DFT results

1. interstitial H near the interface of amorphous Al2O3 on ZnO(11-20), 5.5 Å deep on the ZnO side of interface 1, q = +1 bonds to 1 O, q = -1 bonds to 3 Zn: r²SCAN (remark: one site in one model; one charge is only metastable; the same calculation in HSE06 missed its lab check) E_t − E_v (+1/0), ZnO 3.01 eV, E_t − E_v (+1/-1), ZnO 2.10 eV